DFT results

Calculations on wurtzite SiC (+2.4% uniaxial strain along [1-100], other dimensions held) with SCAN+rVV10 yield a calculated min. direct gap of 4.257 eV. Experiment gives unstrained SiC (cubic, F-43m) a smallest direct gap of 6.0 eV (300 K).